Ag3SnGe3SiP6 (Fmm2), (021) surface by r²SCAN+rVV10 (remark: may be polar) → specific surface energy 1.07 J/m²
Na3Li3ZnO4 (10-10) (P6_3mc) by DFT-r2SCAN → specific surface energy 0.53 J/m²
HgZn2Te3 (Imm2), (100) surface by DFT-r2SCAN → specific surface energy 0.24 J/m²
YZrTaN4 (Pnma), (112) surface by DFT-PBEsol → specific surface energy 1.62 J/m²
Bi12GeO20 (001) (I-4) by DFT-r2SCAN → specific surface energy 0.50 J/m²
Tl2Zn3Te4 (Ibam), (001) surface by r²SCAN+rVV10 → specific surface energy 0.28 J/m²
LaBr2 (lanthanum dibromide) (I4/mmm), (001)-oriented surface by r²SCAN+rVV10 → specific surface energy 0.15 J/m²
Pd3GeO8 (R-3m), (01-15) surface by DFT-r2SCAN (remark: may be polar) → specific surface energy 1.50 J/m²
(S6)(As4O6) (R-3m), (11-23) surface by r²SCAN+rVV10 → specific surface energy 0.17 J/m²
MnAu3 (221) (Pm-3m) by DFT-r2SCAN → specific surface energy 1.01 J/m²
BeAl3 (110) (Pm-3m) by DFT-PBEsol → specific surface energy 1.06 J/m²
TlPb2LaSnSe4S (10-17) (R3m) by DFT-r2SCAN → specific surface energy 0.32 J/m²